Formula & Space group & Case & Functional & Remark & WF [eV] \\
\hline
Y-Sc-Cu compound YSc2Cu & Cmcm & (110) surface, 4.2-Å-thick slab & r²SCAN & - & 3.01 \\
Ca-Ni compound Ca2Ni & Cmcm & (001) surface, 11.9-Å-thick slab & r²SCAN & - & 2.69 \\
VF3 & Pnma & (001) surface, 7.8 Å film & GAM & - & 6.13 \\
barium palladium phosphide BaPd2P4 & I4/mmm & (100) surface, 3.4-Å-thick slab & HSE & - & 4.59 \\
barium titanium nickel arsenide BaTiNiAs2 & I-4m2 & (100) surface, 6.0-Å-thick slab & HSE & doubtful: the k-mesh, or the interpolation on it, may be too coarse & 3.70 \\
Ag-Cu compound Ag4Cu & - & (0001) slab, roughly 11 Å in thickness, a {111} face of the cubic parent, outermost silver substituted with palladium & HSE & - & 5.24 \\
Pt2Cu & Cmcm & (001) surface, 3.9 Å film & r²SCAN & - & 5.47 \\
Pd2AsSe & P2_1/c & (001) surface, 8.5-Å-thick slab & TM & - & 5.00 \\
Ta-V compound Ta8V & I4/mmm & (110) surface, 13.8-Å-thick slab & GGA-PBEsol & - & 4.84 \\
Sc5Sb4Se & Immm & (010) surface, 8.6-Å-thick slab & r²SCAN & - & 3.77 \\
Nb4W2Mo3 & P-3m1 & (11-20) surface, 9.0 Å film & r²SCAN & - & 4.53 \\
gold tin antimonide Au3Sn2Sb & - & (110) slab, thickness t ≈ 13 Å (ordered-cell indices) & HISS & - & 4.53 \\